Computed values

Q: What does DFT-HSE06 give for Cs6Tl2Pb3Sn4 in P1?
A: The calculated direct band gap is 0.89 eV.